{"compound": "magnesium oxide", "space_group": "Fm-3m", "system": "cleavage fracture on (100) planes, cleaved between atomic layers 2.10 Å apart, each surface terminated by both Mg and O", "method": "DFT (r2SCAN)", "density of broken bonds [per nm²]": 22.7, "longitudinal elastic stiffness along the plane's normal [GPa]": 319}
{"compound": "amorphous indium-gallium oxide (1:5 In:Ga)", "system": "O atom (bonded to 1 In and 2 Ga; 2.56 Å from the defect) at an O vacancy (charge +2; the missing O was bonded to 4 Ga; nearest metals Ga at 2.2 Å, Ga at 2.2 Å, Ga at 2.5 Å, Ga at 2.7 Å and Ga at 3.5 Å)", "method": "DFT (r2SCAN)", "remark": "such values missed their lab check; a learned potential made the glass", "quadrupole coupling C_Q of ¹⁷O [MHz]": -4.33, "field-gradient asymmetry η": 0.34}
{"compound": "HF attack on cyclic Si(OH)2O(SiH2O) (a molecular model of strained SiO2) in aqueous solution with cleavage of the Si–O bond at Si(OH)2-O", "system": "with 3 extra explicit water molecules and 1 M etchant, via an associative route", "method": "r²SCAN-D4/SMD//B3LYP-D4", "remark": "this method missed its lab check", "Gibbs energy of the reactant complex relative to the separated reactants (25 °C) [kJ/mol]": 12.7, "Gibbs energy of the first transition state relative to the separated reactants (Si-F forms, 25 °C) [kJ/mol]": 23.8, "Gibbs energy of the intermediate relative to the separated reactants (adduct, 25 °C) [kJ/mol]": -26.3, "Gibbs energy of the product complex relative to the separated reactants (25 °C) [kJ/mol]": -106.2}
{"compound": "gas-phase reaction BH3 + NH3 → BH2(NH2) + H2", "method": "CCSD(T)//PBE0-D3(BJ)", "remark": "not checked against measurements", "reaction enthalpy at 298 K [kJ/mol]": -136.3}
{"compound": "monoclinic (P21/c) ZrO2 with Er on 18.8% of the cation sites and compensating vacancies on 4.69% of the O sites", "system": "stress-free, one quasi-random Zr26Er6O61 cell", "method": "DFT (LDA)", "mean static permittivity (at fixed strain)": 18.3, "lowest principal static permittivity (at fixed strain)": 16.3, "middle principal static permittivity (at fixed strain)": 18.7, "highest principal static permittivity (at fixed strain)": 20.0}
{"compound": "adsorbate-free Ru(0001) against non-crystalline Si3N4 with 4.3 NH2 and 4.3 NH per square nanometre", "system": "initial uptake of tricarbonyl(2,3-dimethylbutadiene)ruthenium after the inhibitor butanal (100 Pa; a layer with a one-molecule gap in each cell wherever it stays), precursor partial pressure 10 Pa", "method": "transition-state theory on r²SCAN+rVV10 (no better than guessing on published processes)", "remark": "this method missed its lab check on sticking probabilities; first steps on ideal surfaces, not a film's selectivity; one patch of a glass that a learned potential made; the slab has a lower form; this approach missed its lab check on selectivity; uptake on Ru(0001) may be too high", "log10 of the uptake rate on Ru(0001) over that on Si3N4 (150 °C)": 17.0, "log10 of the uptake rate on Ru(0001) over that on Si3N4 (250 °C)": 14.6, "log10 of the uptake rate on Ru(0001) over that on Si3N4 (350 °C)": 12.9}
{"compound": "gas-phase dissociative electron attachment e⁻ + i-C3F7I → CF3CFI + CF3⁻", "system": "parent molecule: heptafluoro-2-iodopropane", "method": "PBE0-D3(BJ)//ωB97X-D3(BJ)", "remark": "not checked against measurements", "thermochemical threshold energy at 0 K [eV]": 1.97}
{"compound": "Ni(Me-amd)2 adsorbed on Ni-terminated δ-Ni2Si(100) (axes b < a < c) precovered with 6.4 CH3 per nm²", "system": "1.57 nm² cell, Me-amd: N,N'-dimethylacetamidinate", "method": "optB88-vdW//rev-vdW-DF2", "remark": "the same calculation in rev-vdW-DF2 missed its lab check on clean surfaces; the surface itself rearranges; the layer rearranges into a higher form than its reference, and a lower one may exist", "adsorption energy (negative if bound) [eV]": -2.15, "change in adsorption energy from the clean surface (positive if weaker) [eV]": 2.24}
{"compound": "amorphous InGaZnO_x (In/Ga/Zn molar ratio 1/3/2)", "system": "In atom (with a share of the trapped electrons; neighbours O at 2.19, 2.23, 2.35, 2.45 and 2.55 Å; nearest metal Zn at 2.72 Å; 2.04 Å from the defect) at an O vacancy (charge 0; the missing O was bonded to 1 In, 1 Ga and 1 Zn; nearest metals Zn at 1.7 Å, In at 2.0 Å, Ga at 2.6 Å, Zn at 3.2 Å and Ga at 3.6 Å)", "method": "LAK ΔSCF on r²SCAN geometries", "remark": "not checked against measurements; a learned potential made the glass", "core-level In 3d binding-energy shift (relative to its element's mean in the defect-free film) [eV]": -0.56}
{"compound": "interstitial C at the Σ3 (112)[1-10] STGB in CsCl-structured RuAl", "system": "solute coverage 1.15 atoms/nm²", "method": "LAK + Landauer transport", "remark": "the same calculation in r2SCAN missed its lab check on pure metals' clean boundaries", "specific resistance added to the clean boundary's [fΩ m²]": 0.061, "specific resistance [fΩ m²]": 0.759, "mean electron reflection probability [%]": 50.8, "Landauer conductance per area [×10¹⁵ S/m²]": 0.6699}
{"compound": "Ti-doped polar orthorhombic Hf0.5Zr0.5O2 (Pca2₁) with Ti on 6.25% of cation sites", "system": "uniform cation-plane-crossing switching path through Pbcm (oxygen crosses), (111) film, ε_biax = +3%, one quasirandom Hf15Zr15Ti2O64 cell", "method": "r²SCAN+rVV10", "remark": "not checked against measurements", "switching barrier [meV per formula unit]": 176.8, "energy of the reversed state relative to the start, with the dopants left in place [meV per formula unit]": 6.1, "spontaneous polarization (half the charge switched along c) [μC/cm²]": 79.3, "spontaneous polarization (normal to the film) [μC/cm²]": 44.8}
{"compound": "an O vacancy near the interface of amorphous SiO2 on amorphous InGaZnO4", "system": "0.3 Å into the amorphous SiO2 from interface 1", "method": "HISS", "remark": "one site in one model; one charge is only metastable; a nearby site is lower; a lower state of another sort isn't counted; the same calculation in HSE06 missed its lab check", "transition level above valence band of amorphous InGaZnO4 (+2/+1) [eV]": 3.62}
{"compound": "Ru(0001)-(2×2) with 0.25 ML of O in hcp sites", "system": "O atom (bonded to C, and to Ru of the surface) of intact adsorbed CO2, θ = 0.99 nm⁻²", "method": "RPBE ΔSCF on r²SCAN+rVV10 geometries", "core-level O 1s binding energy (from the Fermi level, calibrated to one measured line) [eV]": 534.15}
{"compound": "Cu2HfIn", "space_group": "Fm-3m", "method": "LAK", "remark": "not checked against measurements", "Fermi surface area summed over both spins [Å⁻²]": 24.2, "mean Fermi velocity [×10⁵ m/s]": 8.18, "density of states at the Fermi level [states/(eV atom)]": 0.293}
{"compound": "a-Ga2O3", "system": "O atom (bonded to 3 Ga at 1.85 to 1.90 Å), sample 4, generated by quenching, no defect introduced", "method": "r²SCAN with semicore states", "remark": "such values missed their lab check; a learned potential made the glass", "quadrupole coupling C_Q of ¹⁷O [MHz]": 6.07}
{"compound": "methyl-terminated amorphous SiO2 with residual OH (2.8 Si-CH3 and 1.4 OH per nm²), a model of SiOCH", "system": "reaction benzotriazole → C6H4N3* + H* (by N-H scission, opening one of the surface's Si-O bonds), A = 1.45 nm², P = 10 Pa", "method": "transition-state theory on optB88-vdW//r²SCAN+rVV10", "remark": "r2SCAN+rVV10 missed its lab check on sticking probabilities; one patch of a glass that a learned potential made; the product can fall back, so it assumes a further step that takes 1 s; the slab may have a lower form; with estimated vibrations", "log10 of the net rate per site in s⁻¹, ignoring competing reactions (150 °C)": -22.7, "log10 of the net rate per site in s⁻¹, ignoring competing reactions (250 °C)": -21.2, "log10 of the net rate per site in s⁻¹, ignoring competing reactions (350 °C)": -20.2, "log10 of the net rate per site in s⁻¹, ignoring competing reactions (450 °C)": -19.5}